DFT results

Crystal  Space group  Method  Result  measured
Sr3ZnNb2O9  P-3m1, #164  DFT-r2SCAN  density 5.63 g/cm³; energy above competing phases -6 meV/atom; cohesive energy 6.02 eV/atom  density = 5.667 g/cm³ (1:2 ordered hexagonal perovskite, theoretical density from lattice parameters)
LaBiNb2O8  P2, #3  DFT-r2SCAN  density 6.78 g/cm³; energy above competing phases 14 meV/atom; cohesive energy 6.33 eV/atom  -
ZrTi2Ga4  I4/mmm  DFT-r2SCAN  density 6.68 g/cm³; energy above competing phases -6 meV/atom; cohesive energy 4.36 eV/atom; states at Fermi level 0.62 per eV per atom  -
LaMgPb  P-62m, #189  DFT-r2SCAN  density 6.95 g/cm³; cohesive energy 3.38 eV/atom  -
Fe5Co4Si3  P3m1  DFT-r2SCAN  density 7.67 g/cm³; energy above competing phases 2 meV/atom; cohesive energy 5.05 eV/atom; states at Fermi level 0.24 per eV per atom  -
NaCu3Te2  C2/m, #12  DFT-r2SCAN  density 6.00 g/cm³; energy above competing phases 30 meV/atom; cohesive energy 3.20 eV/atom  -
LaBiO2Te  I4mm  r2SCAN+rVV10  density 8.03 g/cm³; energy above competing phases 33 meV/atom; cohesive energy 5.16 eV/atom  -
CsTi2Cu2As3  P-4m2, #115  DFT-r2SCAN  density 5.42 g/cm³; energy above competing phases 91 meV/atom; cohesive energy 3.89 eV/atom; states at Fermi level 0.51 per eV per atom  -
Cu3Sb  I4/mmm, #139  DFT-r2SCAN  density 8.08 g/cm³; cohesive energy 3.46 eV/atom; states at Fermi level 0.366 per eV per atom  -
Be2BN  P-3m1, #164  DFT-r2SCAN  density 2.62 g/cm³; energy above competing phases 328 meV/atom; cohesive energy 5.10 eV/atom; states at Fermi level 0.09 per eV per atom  -
ScPtAs  F-43m  DFT-r2SCAN  density 9.08 g/cm³; energy above competing phases 16 meV/atom; cohesive energy 5.45 eV/atom; states at Fermi level 0.00 per eV per atom  -
Ru3Rh4P4  P-6m2  DFT-r2SCAN  density 9.44 g/cm³; energy above competing phases 197 meV/atom; cohesive energy 5.44 eV/atom; states at Fermi level 0.57 per eV per atom  -
KPb2  Imma, #74  DFT-PBEsol  density 7.15 g/cm³; states at Fermi level 0.52 per eV per atom  -
KLiAl2Sb2  P3m1  DFT-r2SCAN  density 3.42 g/cm³; energy above competing phases 53 meV/atom; cohesive energy 2.89 eV/atom  -
rock-salt TlBr  Fm-3m, #225  rev-vdW-DF2  density 6.42 g/cm³; energy above competing phases -167 meV/atom  TlBr (cubic, Pm-3m): density = 7.55 g/cm³
PtPb4  P4/mcc  r2SCAN+rVV10  density 12.31 g/cm³; cohesive energy 3.83 eV/atom; states at Fermi level 0.451 per eV per atom  -
Cs2SiH2Cl4  I4/mmm, #139  r2SCAN+rVV10  density 2.89 g/cm³; energy above competing phases 16 meV/atom; cohesive energy 3.26 eV/atom  -
TlPd2S3  Pmm2, #25  DFT-r2SCAN  density 6.47 g/cm³; energy above competing phases 137 meV/atom; cohesive energy 3.51 eV/atom; states at Fermi level 0.46 per eV per atom  -
Cs2W2O7  Cmce  DFT-r2SCAN  density 5.45 g/cm³; energy above competing phases 46 meV/atom; cohesive energy 5.73 eV/atom  -
BeP2O4F4  I-42d  DFT-r2SCAN  density 2.06 g/cm³; cohesive energy 5.05 eV/atom  -
YAc2ScO6  R3, #146  DFT-r2SCAN  density 7.55 g/cm³; energy above competing phases 35 meV/atom; cohesive energy 6.98 eV/atom  -
CsInTeCl6  F-43m  rev-vdW-DF2  density 3.63 g/cm³; energy above competing phases 125 meV/atom  -
BaGaSnH  P3m1  r2SCAN+rVV10  density 5.65 g/cm³; energy above competing phases 41 meV/atom; cohesive energy 3.37 eV/atom  -
La2Pd6B  P4/mmm, #123  DFT-r2SCAN  density 9.73 g/cm³; energy above competing phases 57 meV/atom; cohesive energy 5.01 eV/atom; states at Fermi level 0.44 per eV per atom  -
CoAuO2  P63/mmc  r2SCAN+U  density 10.88 g/cm³; energy above competing phases -37 meV/atom  -
Rb2LiScF6  Fm-3m  DFT-r2SCAN  density 3.90 g/cm³; energy above competing phases -7 meV/atom; cohesive energy 4.84 eV/atom  -
SrLaTl2As3  P2_1/m, #11  r2SCAN+rVV10  density 6.88 g/cm³; energy above competing phases 53 meV/atom; cohesive energy 3.73 eV/atom; states at Fermi level 0.01 per eV per atom  -
Si(OH)2F2  P2_1/c, #14  r2SCAN+rVV10  density 3.02 g/cm³; energy above competing phases 21 meV/atom; cohesive energy 4.76 eV/atom  -
Rb2PdSe2  Immm, #71  r2SCAN+rVV10  density 5.02 g/cm³; energy above competing phases -53 meV/atom; cohesive energy 3.35 eV/atom  -
NaLiTeO3  R3, #146  r2SCAN+rVV10  density 3.14 g/cm³; cohesive energy 3.89 eV/atom  -
LiBO2  Pca2_1, #29  DFT-r2SCAN  density 2.89 g/cm³; energy above competing phases -25 meV/atom; cohesive energy 5.92 eV/atom  LiBO2 (P21/c): density = 2.18 g/cm³
LaScSi  I4/mmm, #139  DFT-r2SCAN  density 4.56 g/cm³; energy above competing phases -27 meV/atom; cohesive energy 4.91 eV/atom; states at Fermi level 0.55 per eV per atom  -